Computed values

[r²SCAN] CrTiP (#189): DOS near EF (about ±0.4 eV) = 0.581 states/eV per atom